DFT results

| Formula | Space group | Method | States at the Fermi level [per eV per atom] |
|---|---|---|---|
| Y3HfPd12 | P4/mmm | r2SCAN | 0.25 |
| Hf4RuIr3 | I4/mmm | r2SCAN | 0.49 |
| Pd4Pt5Ga4 | I4/m | r2SCAN | 0.38 |
| La3GaSn2 | Pnma | r2SCAN | 0.49 |
| Sr4AmTi5O15 | C2/m | r²SCAN+U | 0.17 |
| NiTeSe2 | R-3m | r2SCAN | 0.52 |
| LaRhAsO | P4/nmm | r2SCAN | 0.38 |
| Sc2SbSe | R-3m | r2SCAN | 0.49 |